DFT results

crystal	symmetry	system	method	remark	stored defect energy after relaxation [eV]
GaSb (gallium(III) antimonide)	F-43m	recoiling Ga atom, E_PKA = 14.3 eV, single run, coordination 4 Sb, 144-atom box, 0 K, recoil angle ≈3° to [111] and 3° to a PKA-to-neighbor bond vector, impact parameter b = 0.1 Å for Sb 2.6 Å ahead	PBEsol on r²SCAN geometries	not checked against measurements	3.17